Q: What does r2SCAN-D4//ωB97X-D3(BJ) give for the gas-phase dissociative ionization e⁻ + B(O)Me → BMe + O⁺ + 2 e⁻ (remark: not checked against measurements)?
A: The thermochemical threshold energy at 0 K is 23.14 eV.

Task: estimate the ωB97M-V//ωB97X-D3(BJ) result for the gas-phase dissociative ionization e⁻ + TaCl2(OMe) → TaCl2⁺ + OCH3 + 2 e⁻ (remark: not checked against measurements; spin-contaminated).
Answer: thermochemical threshold energy at 0 K 12.86 eV

Q: What does ωB97M-V//ωB97X-D3(BJ) give for the gas-phase ion-pair formation e⁻ + ZnCl2(NMe3) → ZnCl(NMe3)⁺ + Cl⁻ + e⁻ (remark: not checked against measurements)?
A: The thermochemical threshold energy at 0 K is 6.85 eV.

Q: What does ωB97M-V//ωB97X-D3(BJ) give for the gas-phase dissociative ionization e⁻ + TiMeCl → TiMe⁺ + Cl + 2 e⁻ (remark: not checked against measurements)?
A: The thermochemical threshold energy at 0 K is 11.24 eV.

Q: What does CCSD(T)//ωB97X-D3(BJ) give for the gas-phase ion-pair formation e⁻ + AlMe(nBu) → AlMe⁺ + nBu⁻ + e⁻ (remark: not checked against measurements)?
A: The thermochemical threshold energy at 0 K is 9.47 eV.

Q: What does r2SCAN-D4//ωB97X-D3(BJ) give for the gas-phase dissociative electron attachment e⁻ + Bi(OMe) → Bi⁻ + OCH3 (remark: not checked against measurements)?
A: The thermochemical threshold energy at 0 K is 0.97 eV.

Task: estimate the r2SCAN-D4//ωB97X-D3(BJ) result for the gas-phase dissociative electron attachment e⁻ + i-C3F7I → CF3CICF3 + F⁻ (parent molecule: heptafluoro-2-iodopropane) (remark: not checked against measurements).
Answer: thermochemical threshold energy at 0 K 0.98 eV

Q: What does B2GP-PLYP-D3(BJ)//ωB97X-D3(BJ) give for the gas-phase dissociative ionization e⁻ + Ru(allyl)I(CO) → RuI(CO) + allyl⁺ + 2 e⁻ (remark: not checked against measurements; a ground state's spin is unsure)?
A: The thermochemical threshold energy at 0 K is 11.73 eV.

Q: What does CCSD(T)//ωB97X-D3(BJ) give for the gas-phase dissociative ionization e⁻ + ZrOBr2 → ZrOBr⁺ + Br + 2 e⁻ (remark: not checked against measurements)?
A: The thermochemical threshold energy at 0 K is 11.55 eV.

Q: What does ωB97M-V//ωB97X-D3(BJ) give for the gas-phase dissociative electron attachment e⁻ + Mo(NtBu)(NH2)2 → Mo(NH2)2 + NtBu⁻ (remark: not checked against measurements; a ground state's spin is unsure)?
A: The thermochemical threshold energy at 0 K is 4.17 eV.

Task: estimate the ωB97M-V//ωB97X-D3(BJ) result for the gas-phase ion-pair formation e⁻ + Mo(MeCp)(CO)2(NO) → Mo(CO)2(NO)⁺ + MeCp⁻ + e⁻ (remark: not checked against measurements).
Answer: thermochemical threshold energy at 0 K 10.05 eV

Q: What does ωB97M-V//ωB97X-D3(BJ) give for the gas-phase ion-pair formation e⁻ + GeH3(SH) → GeH3⁺ + SH⁻ + e⁻ (remark: not checked against measurements)?
A: The thermochemical threshold energy at 0 K is 8.91 eV.

Q: What does CCSD(T)//ωB97X-D3(BJ) give for the gas-phase dissociative ionization e⁻ + GeMe(OH)2 → Ge(OH)2⁺ + CH3 + 2 e⁻ (remark: not checked against measurements)?
A: The thermochemical threshold energy at 0 K is 10.75 eV.

Q: What does B2GP-PLYP-D3(BJ)//ωB97X-D3(BJ) give for ion-pair production in the gas phase (e + AsOF → AsF⁺ + O⁻ + e) (remark: not checked against measurements)?
A: The thermochemical threshold energy at 0 K is 13.43 eV.

Q: What does PBE0-D3(BJ)//ωB97X-D3(BJ) give for dissociative electron ionisation of an isolated HfF$_2$(OH)$_2$ molecule into HfF(OH)$_2$⁺, atomic fluorine and 2 outgoing electrons (remark: not checked against measurements)?
A: The thermochemical threshold energy at 0 K is 13.67 eV.

Task: estimate the PBE0-D3(BJ)//ωB97X-D3(BJ) result for the gas-phase dissociative ionization e⁻ + HfCp2(NH2) → HfCp2⁺ + NH2 + 2 e⁻ (remark: not checked against measurements).
Answer: thermochemical threshold energy at 0 K 9.74 eV

Task: estimate the CCSD(T)//ωB97X-D3(BJ) result for dissociative electron ionisation of an isolated MgF(NH$_2$) molecule into Mg(NH$_2$)⁺, atomic fluorine and 2 outgoing electrons (remark: not checked against measurements).
Answer: thermochemical threshold energy at 0 K 13.23 eV

Q: What does PBE0-D3(BJ)//ωB97X-D3(BJ) give for the gas-phase dissociative ionization e⁻ + Cu(acac)(CNMe) → Cu(CNMe) + acac⁺ (rearranged) + 2 e⁻ (CNMe: methyl isocyanide, acac: acetylacetonato) (remark: not checked against measurements)?
A: The thermochemical threshold energy at 0 K is 12.72 eV.

Task: estimate the PBE0-D3(BJ)//ωB97X-D3(BJ) result for the gas-phase dissociative ionization e⁻ + SnMe2I → SnMe2 + I⁺ + 2 e⁻ (remark: not checked against measurements).
Answer: thermochemical threshold energy at 0 K 12.33 eV

Q: What does PBE0-D3(BJ)//ωB97X-D3(BJ) give for the gas-phase ion-pair formation e⁻ + ZnMe(nPr) → ZnMe⁻ + nPr⁺ (rearranged) + e⁻ (remark: not checked against measurements)?
A: The thermochemical threshold energy at 0 K is 9.23 eV.

Task: estimate the B2GP-PLYP-D3(BJ)//ωB97X-D3(BJ) result for the gas-phase dissociative ionization e⁻ + HfMe3 → HfMe2 + CH3⁺ + 2 e⁻ (remark: not checked against measurements; the spin-orbit correction may lower a closed shell slightly too much).
Answer: thermochemical threshold energy at 0 K 12.82 eV

Task: estimate the CCSD(T)//ωB97X-D3(BJ) result for the gas-phase dissociative ionization e⁻ + Pt(CO)2(NH3) → Pt(CO)(NH3) + CO⁺ + 2 e⁻ (remark: not checked against measurements).
Answer: thermochemical threshold energy at 0 K 14.44 eV

Q: What does CCSD(T)//ωB97X-D3(BJ) give for the gas-phase dissociative electron attachment e⁻ + EtCOMe → CH3CO⁻ + C2H5 (parent molecule: 2-butanone) (remark: not checked against measurements)?
A: The thermochemical threshold energy at 0 K is 3.10 eV.

Task: estimate the PBE0-D3(BJ)//ωB97X-D3(BJ) result for the appearance of Cl⁺ from gaseous CH$_2$ClCH$_2$Cl under electron impact (co-products: CH$_2$ClCH$_2$ + 2 e⁻) (parent molecule: 1,2-dichloroethane).
Answer: thermochemical threshold energy at 0 K 16.48 eV